Simulation summary

compound & symmetry & theory & formation energy [eV/atom] \\
\hline
tetragonal Tl$_{4}$HgI$_{4}$Br$_{2}$ & P4/mnc, no. 128 & DFT (r2SCAN) & -0.73 \\
NaGaTe2 & I-42d & r²SCAN+rVV10 & -0.69 \\
trigonal Pd$_{2}$IrTe$_{6}$ & P$\bar{3}$1m, no. 162 & r²SCAN+rVV10 & -0.35 \\
trigonal Lu$_{2}$SbCl$_{2}$ & P$\bar{3}$m1, no. 164 & r²SCAN+rVV10 & -1.77 \\
tetragonal Sc(SO$_{4}$)Cl & P4/nmm, no. 129 & r²SCAN+rVV10 & -2.32 \\
Li2CaSiO4 & I-42m & DFT (r2SCAN) & -2.91 \\
RbNa2LuF6 & P42 & DFT (r2SCAN) & -3.52 \\
Mo2IrB2 & Immm & r²SCAN+rVV10 & -0.43 \\
2H-WSeS & P63mc & r²SCAN+D4 & -0.76 \\
triclinic Rb$_{2}$InAlF$_{6}$ & P$\bar{1}$, no. 2 & r²SCAN+rVV10 & -3.17 \\
YThScGa6 & P-6m2 & DFT (r2SCAN) & -0.67 \\
CaPd2In & Fm-3m & DFT (r2SCAN) & -0.69 \\